Relaxed structures from a DFT study of the aqueous equilibrium [Zr(OH)2(H2O)6]²⁺ + C3H6O3 ⇌ [Zr(C3H4O3)(H2O)6]²⁺ + 2 H2O; ligand, in any protonation state: L-lactate

They can include metastable forms and fragments. Learned potentials proposed many of the starting structures.

A dissolved species (3 C, 16 H, 9 O and 1 Zr atoms, charge +2, singlet), relaxed in B3LYP-D4 in a continuum of water:
29
pbc="F F F"
Zr -0.275 -0.52 -0.196
O 1.336 0.626 -0.19
C 1.782 1.379 0.915
C 1.764 2.878 0.622
C 0.892 1.022 2.113
O -0.079 0.207 1.813
O 1.085 1.472 3.241
H 2.811 1.07 1.173
H 2.416 3.095 -0.237
H 0.743 3.215 0.389
H 2.136 3.441 1.491
O -1.54 1.39 -0.161
O -0.814 0.175 -2.302
O -2.137 -1.157 0.995
O 0.537 -2.286 0.951
O -1.334 -2.297 -1.333
O 1.246 -1.635 -1.529
H -2.394 1.387 -0.626
H -1.713 1.752 0.724
H -0.699 1.115 -2.523
H -0.479 -0.331 -3.061
H -2.959 -1.349 0.513
H -2.379 -0.592 1.748
H 0.727 -3.119 0.487
H 0.121 -2.515 1.799
H -2.119 -2.09 -1.868
H -1.564 -3.083 -0.81
H 0.912 -2.161 -2.275
H 1.978 -1.091 -1.863

A dissolved species (3 C, 16 H, 9 O and 1 Zr atoms, charge +2, singlet), relaxed in B3LYP-D4 in a continuum of water:
29
pbc="F F F"
Zr 0.326 0.851 0.386
O -0.72 -0.895 -0.769
C -0.223 -2.241 -0.656
C -0.072 -2.889 -2.023
C 1.093 -2.145 0.115
O 1.389 -0.963 0.57
O 1.795 -3.137 0.287
H -0.919 -2.819 -0.026
H -1.048 -2.92 -2.529
H 0.639 -2.323 -2.645
H 0.293 -3.92 -1.91
O 1.841 2.118 0.217
O -1.269 1.827 -0.867
O -1.396 0.061 1.666
O 1.078 0.69 2.559
O -0.469 2.663 1.595
O 1.108 0.694 -1.767
H -2.085 2.156 -0.455
H -1.555 0.398 2.563
H 2.133 2.672 0.956
H 1.273 1.525 3.015
H -0.224 3.538 1.252
H 1.47 1.497 -2.175
H 0.548 0.253 -2.428
H 1.857 0.12 2.671
H -1.515 1.455 -1.732
H -1.412 2.712 1.828
H -1.671 -0.88 -0.963
H -2.265 -0.097 1.262

A dissolved species (3 C, 14 H, 8 O and 1 Zr atoms, charge +2, singlet), relaxed in B3LYP-D4 in a continuum of water:
26
pbc="F F F"
Zr -0.643 -0.786 0.225
O 1.433 -0.062 -0.064
C 2.032 0.977 0.738
C 2.308 2.224 -0.088
C 1.036 1.221 1.868
O -0.08 0.56 1.761
O 1.294 1.993 2.784
H 2.96 0.579 1.177
H 1.376 2.622 -0.516
H 2.769 2.992 0.55
H 3.008 1.984 -0.902
O -1.081 0.893 -1.236
O 0.209 -1.753 -1.635
O -2.508 -0.129 1.298
O -2.462 -1.658 -0.847
O -0.288 -2.414 1.15
H -1.806 0.854 -1.881
H -0.137 -3.336 1.391
H -0.006 -1.379 -2.507
H -3.175 -2.065 -0.324
H -2.375 0.585 1.946
H 1.999 -0.359 -0.797
H -0.358 1.401 -1.641
H 0.159 -2.721 -1.718
H -2.302 -2.256 -1.596
H -3.362 0.032 0.863

A dissolved species (3 C, 18 H, 10 O and 1 Zr atoms, charge +2, singlet), relaxed in B3LYP-D4 in a continuum of water:
32
pbc="F F F"
Zr 0.075 1.306 0.327
O 1.043 -1.957 -1.757
C -0.271 -2.477 -1.535
C -0.246 -3.826 -0.824
C -1.126 -1.464 -0.764
O -0.49 -0.71 0.076
O -2.342 -1.381 -0.959
H -0.726 -2.581 -2.531
H 0.323 -4.552 -1.423
H -1.27 -4.205 -0.69
H 0.227 -3.729 0.167
O 0.223 3.117 -0.473
O -1.682 1.815 1.672
O 0.763 0.74 -1.768
O 0.867 2.709 1.991
O 2.309 0.893 0.417
O -1.842 1.376 -0.947
O 0.548 0.121 2.339
H 1.583 -2.095 -0.961
H -0.075 3.32 -1.372
H -2.495 1.286 1.604
H -1.52 1.963 2.618
H 1.428 1.288 -2.214
H 1 -0.216 -1.904
H 1.583 2.43 2.587
H 1.131 3.57 1.625
H 2.655 0.603 1.278
H 2.707 0.314 -0.254
H -2.389 0.56 -0.933
H -2.44 2.132 -0.839
H 0.193 0.449 3.182
H 0.254 -0.802 2.264

A dissolved species with 12 outer waters (3 C, 40 H, 21 O and 1 Zr atoms, charge +2, singlet), relaxed in B3LYP-D4 in a continuum of water:
65
pbc="F F F"
Zr 0.54 0.528 0.01
O 2.201 1.697 0.029
C 2.712 2.331 1.178
C 2.696 3.853 1.04
C 1.893 1.856 2.38
O 0.948 1.031 2.087
O 2.132 2.249 3.533
H 3.753 1.997 1.35
H 3.293 4.149 0.165
H 1.666 4.219 0.907
H 3.13 4.325 1.933
O -0.699 2.419 0.393
O 0.103 1.605 -1.937
O -1.317 -0.127 1.269
O 1.275 -1.365 0.898
O -0.799 -0.84 -1.24
O 1.958 -0.481 -1.465
H -1.461 2.501 -0.234
H -1.087 2.454 1.302
H -0.849 1.795 -2.098
H 0.528 1.35 -2.806
H -2.159 -0.143 0.733
H -1.507 0.535 1.983
H 1.463 -2.149 0.303
H 0.794 -1.723 1.682
H -0.745 -0.732 -2.201
H -1.088 -1.783 -1.079
H 1.606 -1.031 -2.206
H 2.62 0.128 -1.867
O 1.384 1.019 -4.198
H 2.248 1.233 -3.792
H 1.348 0.04 -4.207
O -0.171 2.254 5.01
H -0.215 1.478 5.589
H 0.707 2.188 4.555
O -0.463 -4.527 1.025
H -0.526 -3.857 1.748
H -0.726 -5.378 1.406
O -3.632 0.056 -0.103
H -3.928 -0.815 -0.485
H -4.349 0.342 0.483
O -0.514 -2.358 2.682
H -0.551 -2.27 3.646
H -1.041 -1.614 2.311
O -2.552 2.107 -1.549
H -3.056 1.364 -1.133
H -3.205 2.733 -1.896
O 3.468 1.637 -2.336
H 3.123 1.871 -1.435
H 4.433 1.607 -2.258
O -4.292 -2.381 -1.032
H -4.616 -2.409 -1.946
H -3.402 -2.808 -1.059
O -1.793 2.014 2.86
H -2.696 2.28 3.088
H -1.248 2.112 3.687
O 1.664 -3.585 -0.503
H 0.961 -4.093 -0.04
H 1.341 -3.475 -1.412
O 1.152 -1.793 -3.709
H 1.773 -2.436 -4.086
H 0.278 -2.209 -3.783
O -1.711 -3.323 -1.04
H -1.468 -3.81 -1.843
H -1.331 -3.844 -0.286

A dissolved species with 12 outer waters (3 C, 40 H, 21 O and 1 Zr atoms, charge +2, singlet), relaxed in B3LYP-D4 in a continuum of water:
65
pbc="F F F"
Zr 0.443 -0.253 0.2
O 2.104 0.953 -0.115
C 2.608 1.843 0.864
C 2.711 3.276 0.346
C 1.722 1.748 2.103
O 0.782 0.873 2.021
O 1.909 2.463 3.1
H 3.614 1.504 1.177
H 3.385 3.311 -0.523
H 1.722 3.653 0.046
H 3.121 3.933 1.126
O -0.754 1.623 -0.16
O 0.076 0.006 -2.019
O -1.434 -0.405 1.572
O 1.153 -1.768 1.665
O -0.809 -2.002 -0.545
O 1.899 -1.729 -0.827
H -1.449 1.605 -0.874
H -1.184 2.003 0.644
H 0.598 0.745 -2.421
H 0.232 -0.79 -2.581
H -2.284 -0.777 1.197
H -1.685 0.478 1.946
H 1.319 -2.694 1.326
H 0.621 -1.886 2.486
H -1.597 -1.747 -1.09
H -1.103 -2.682 0.114
H 1.54 -2.128 -1.651
H 2.779 -1.346 -1.076
O -3.793 -1.273 0.686
H -3.938 -2.2 0.931
H -3.661 -1.282 -0.291
O -0.802 2.791 -3.863
H -0.918 3.75 -3.943
H 0.069 2.673 -3.426
O -2.545 1.602 -2.158
H -3.324 2.167 -2.04
H -1.98 2.053 -2.841
O -2.966 -1.097 -1.919
H -2.84 -0.139 -2.124
H -3.334 -1.507 -2.716
O 0.705 -2.343 -3.245
H 0.014 -3.02 -3.329
H 1.22 -2.39 -4.066
O -0.493 3.072 4.272
H 0.407 2.814 3.953
H -0.638 2.546 5.073
O 4.144 -0.311 -1.333
H 3.493 0.332 -0.956
H 4.237 -0.064 -2.265
O -1.982 2.175 2.201
H -1.489 2.534 2.988
H -2.89 2.508 2.265
O -0.832 -2.264 3.463
H -1.001 -2.166 4.411
H -1.227 -1.481 3.017
O 1.653 2.082 -2.641
H 1.96 1.841 -1.736
H 2.395 1.881 -3.232
O 1.322 -4.344 0.97
H 0.341 -4.419 1.005
H 1.553 -4.475 0.038
O -1.382 -3.906 1.307
H -1.346 -3.478 2.193
H -2.172 -4.467 1.302

A dissolved species with 12 outer waters (3 C, 40 H, 21 O and 1 Zr atoms, charge +2, singlet), relaxed in B3LYP-D4 in a continuum of water:
65
pbc="F F F"
Zr 0.976 -0.311 0.159
O -0.546 -1.653 -0.994
C -0.317 -3.056 -1.13
C -0.312 -3.475 -2.596
C 0.996 -3.37 -0.413
O 1.562 -2.366 0.179
O 1.452 -4.514 -0.407
H -1.108 -3.597 -0.587
H -1.276 -3.211 -3.056
H 0.495 -2.967 -3.144
H -0.172 -4.562 -2.679
O 2.804 0.503 0.034
O -0.293 1.075 -1.022
O -0.85 -0.568 1.47
O 1.781 -0.772 2.239
O 0.729 1.736 1.35
O 1.619 -0.556 -2.06
H -1.002 1.629 -0.604
H -0.884 -0.228 2.406
H 3.271 0.87 0.819
H 1.937 -0.018 2.836
H 1.027 2.479 0.752
H 2.321 0.076 -2.359
H 0.89 -0.489 -2.709
H 1.335 -1.463 2.81
H -0.613 0.761 -1.914
H -0.2 1.933 1.556
H -1.507 -1.451 -0.826
H -1.735 -0.49 1.043
O 1.754 1.601 3.878
H 1.4 2.02 3.064
H 1.896 2.309 4.524
O -2.945 -0.859 -0.236
H -3.296 -0.162 -0.852
H -3.662 -1.493 -0.09
O -2.224 2.613 0.044
H -2.536 2.387 0.935
H -2.027 3.562 0.072
O 4.197 1.503 2.241
H 3.515 1.624 2.931
H 4.549 2.392 2.081
O -2.055 1.797 -5.101
H -2.872 1.437 -5.48
H -2.33 2.618 -4.662
O -0.7 0.169 4.045
H -1.412 0.623 4.52
H 0.099 0.734 4.143
O 3.658 1.217 -2.374
H 3.478 1.115 -1.401
H 3.362 2.113 -2.594
O 1.456 3.498 -0.522
H 0.978 2.983 -1.195
H 1.022 4.365 -0.517
O 0.549 -2.389 3.965
H -0.088 -2.897 3.409
H 0.023 -1.624 4.272
O -1.243 -3.399 2.125
H -2.151 -3.47 2.459
H -1.188 -2.501 1.743
O -3.701 1.18 -1.853
H -3.242 1.841 -1.292
H -3.168 1.129 -2.664
O -0.818 0.061 -3.405
H -1.26 0.67 -4.048
H -1.398 -0.711 -3.321

A dissolved species with 12 outer waters (3 C, 40 H, 21 O and 1 Zr atoms, charge +2, singlet), relaxed in B3LYP-D4 in a continuum of water:
65
pbc="F F F"
Zr 0.84 -0.709 0.024
O -0.519 -2.284 -0.983
C -0.264 -3.68 -0.826
C -0.231 -4.405 -2.167
C 1.064 -3.786 -0.085
O 1.688 -2.671 0.085
O 1.489 -4.87 0.328
H -1.041 -4.119 -0.176
H -1.2 -4.295 -2.674
H 0.56 -3.991 -2.811
H -0.042 -5.477 -2.01
O 2.606 0.237 -0.34
O -0.68 0.484 -1.01
O -0.852 -1.204 1.47
O 1.745 -1.002 2.113
O 0.619 1.213 1.244
O 1.402 -0.95 -2.224
H -1.417 0.981 -0.56
H -0.904 -0.64 2.276
H 3.079 0.592 0.437
H 2.495 -0.392 2.309
H 0.407 2.047 0.752
H 2.135 -0.361 -2.465
H 0.68 -0.774 -2.876
H 2.046 -1.922 2.337
H -0.902 0.339 -1.964
H 0.071 1.18 2.064
H -1.436 -2.116 -1.359
H -1.775 -1.202 1.107
O 0.749 2.262 -4.17
H 1.28 2.344 -3.34
H 0.249 3.09 -4.233
O 2.207 2.469 -1.829
H 2.404 1.639 -1.311
H 3.054 2.928 -1.929
O -3.396 -0.868 0.586
H -4.135 -1.032 1.189
H -3.319 0.115 0.491
O -0.374 4.759 2.133
H 0.344 4.679 2.779
H -0.014 4.38 1.299
O -2.355 2.965 2.55
H -1.661 3.673 2.464
H -3.121 3.381 2.974
O -2.955 -1.919 -1.866
H -3.295 -1.517 -1.029
H -3 -1.212 -2.528
O -0.678 0.059 -3.623
H -1.293 -0.254 -4.303
H -0.245 0.889 -3.959
O -1.006 0.772 3.376
H -1.594 1.556 3.241
H -0.64 0.847 4.27
O 3.762 0.827 2.237
H 4.669 0.554 2.446
H 3.617 1.644 2.74
O -2.731 1.724 0.17
H -3.27 2.282 -0.41
H -2.615 2.231 1.016
O 2.571 -3.531 2.769
H 2.308 -4.115 2.029
H 2.149 -3.913 3.554
O 0.255 3.465 -0.223
H -0.565 3.369 -0.732
H 0.987 3.233 -0.85
